SiGe in Pmma by DFT (r2SCAN) → calculated energy band gap 0.6 eV; vs observed: Si0.5Ge0.5 (alloy, amorphous): optical gap 1.43 eV (film, hydrogenated a-Si,Ge:H, about 50 at.% Ge, magnetron sputtered, Tauc plot)